Calculated properties

Task: estimate the SCAN+rVV10 result for RbCsMgBrCl3 (I4mm, no. 107) (+3% biaxial strain in the (001) plane, other dimensions held).
Answer: strain energy 8.439 meV/atom and direction-averaged in-plane stress σip (positive for tension) 1.486 GPa

Q: What does MS0 give for MgBi2HfO6 (R3, no. 146) (+4.5% shear strain between [11-20] and [0001])?
A: The strain energy is 3.698 meV/atom and the shear stress is 1.854 GPa.

Task: estimate the PET-OMAD-S (machine-learned potential) result for SrCu2O2 (I41/amd, no. 141) (+2% uniaxial strain along [001]).
Answer: strain energy 2.033 meV/atom and uniaxial tensile stress (negative in compression) 2.337 GPa

Task: estimate the r2SCAN+SOC result for CuInSSe (I212121, no. 24) (-1.5% uniaxial strain along [001]).
Answer: strain energy 0.683 meV/atom and uniaxial tensile stress (negative in compression) -0.626 GPa

Task: estimate the DFT-PBEsol result for AlInGa2As3Sb (Amm2, no. 38) (+3% biaxial strain in the (001) plane).
Answer: strain energy 12.10 meV/atom and direction-averaged in-plane stress σip (positive for tension) 2.398 GPa

Task: estimate the DFT-r2SCAN result for Ba2Ag2S2Se (C2/m) (-1.5% biaxial strain in the (001) plane).
Answer: strain energy 3.801 meV/atom and direction-averaged in-plane stress σip (positive for tension) -1.439 GPa

Task: estimate the DFT-r2SCAN result for SnHfSiGeO7 (P1) (-1.2% uniaxial strain along [001]).
Answer: strain energy 0.601 meV/atom and uniaxial tensile stress (negative in compression) -1.210 GPa

Task: estimate the PET-MAD-S 1.6 (machine-learned potential) result for InAlPSb (R3m, no. 160) (-3.6% biaxial strain in the (0001) plane, other dimensions held).
Answer: strain energy 29.93 meV/atom and direction-averaged in-plane stress σip (positive for tension) -5.267 GPa

Task: estimate the HSEsol result for RbNaCdF6 (P312) (+3% shear strain between [11-20] and [0001]) (remark: doubtful: the cells may differ in a second way, such as a distortion that only some of them made, so their differences needn't come from the stated change).
Answer: strain energy -17.76 meV/atom and shear stress 0.156 GPa

Task: estimate the DFT-PBEsol result for AlB2P2As (I-4m2, no. 119) (+3% biaxial strain in the (100) plane, other dimensions held).
Answer: strain energy 25.49 meV/atom and direction-averaged in-plane stress σip (positive for tension) 8.578 GPa

Task: estimate the DFT-PBEsol result for ordered Hg0.2Zn0.8S (I-4, no. 82) (+0.8% biaxial strain in the (001) plane).
Answer: strain energy 0.651 meV/atom and direction-averaged in-plane stress σip (positive for tension) 0.639 GPa

Task: estimate the vdW-DF2 result for chalcopyrite magnesium silicon nitride (+2% biaxial strain in the (001) plane).
Answer: strain energy 5.063 meV/atom and direction-averaged in-plane stress σip (positive for tension) 3.675 GPa

Task: estimate the PET-MAD-S 1.6 (machine-learned potential) result for NbPt2 (Immm, no. 71) (+1.6% biaxial strain in the (001) plane, other dimensions held).
Answer: strain energy 11.74 meV/atom and direction-averaged in-plane stress σip (positive for tension) 7.105 GPa

Q: What does DFT-r2SCAN give for VCoSi (F-43m, no. 216) (+1.6% biaxial strain in the (001) plane)?
A: The strain energy is 7.721 meV/atom and the direction-averaged in-plane stress σip (positive for tension) is 5.893 GPa.

Q: What does r2SCAN+D4 give for Ag2CdSiS4 (Pmn21, no. 31) (+0.8% biaxial strain in the (010) plane)?
A: The strain energy is 0.605 meV/atom and the direction-averaged in-plane stress σip (positive for tension) is 0.557 GPa.

Q: What does EAM (force field) give for WCo3Al2 (P4/mmm, no. 123) (+0.75% biaxial strain in the (001) plane) (remark: doubtful: it relaxed to a cell whose proportions differ from the given one's by over 8%)?
A: The strain energy is 0.223 meV/atom and the direction-averaged in-plane stress σip (positive for tension) is 0.332 GPa.